DFT results

transition-state theory on rev-vdW-DF2//r2SCAN+rVV10 run on amorphous Si3N4 film surface with NH2 and NH site densities of 4.3 and 4.3 nm⁻², respectively, reaction N-H* + Ru(acac)3 → N-Ru(acac)2* + Hacac (Ru(acac)3 = tris(acetylacetonato)ruthenium) at a full inhibitor layer of acetic acid (bound by AcOH + NH2* → C2H3O2* + NH3; 4.3 per nm²), less one molecule per cell,, supercell area 1.16 nm², p_gas = 10 Pa (remark: not checked against measurements; from a constrained structure, not a true saddle; its edge-sharing tetrahedra may be unusually reactive; one patch of a glass that a learned potential made; the slab has a lower form; with estimated vibrations) finished: base-10 logarithm of the per-site net rate in s⁻¹ at 150 °C, assuming no competing reactions = -25.4, base-10 logarithm of the per-site net rate in s⁻¹ at 250 °C, assuming no competing reactions = -21.3, base-10 logarithm of the per-site net rate in s⁻¹ at 350 °C, assuming no competing reactions = -18.5
RPBE on r2SCAN+rVV10 geometries run on one Cs atom on free-standing pristine monolayer GaS (remark: the same calculation in r2SCAN+rVV10 missed its lab check) finished: E_ads at the most favorable site, referenced to the isolated atom, positive for binding = 0.93 eV, penetration transition-state energy vs. free atom = 4.86 eV
LAK + Landauer transport run on Cu at the (10-13)[1-210] symmetric tilt grain boundary in hcp Ru, substituting for Ru, 4.5 solute atoms per nm² (remark: the same calculation in r2SCAN missed its lab check on pure metals' clean boundaries; may not be converged) finished: Δγ_GB (specific resistance change from the clean GB) = 0.176 fΩ m², specific resistance = 0.494 fΩ m², ⟨R⟩, average electron reflection probability = 46.6 %, G/A (Landauer) = 0.9431 ×10¹⁵ S/m²
RPBE + defect scattering theory run on Ru2Al3 (space group I4/mmm), off-center F on Al's site, the 2a Al site (remark: not checked against measurements) finished: orientationally averaged specific residual resistivity (dilute limit) = 67.7 μΩ cm per at.%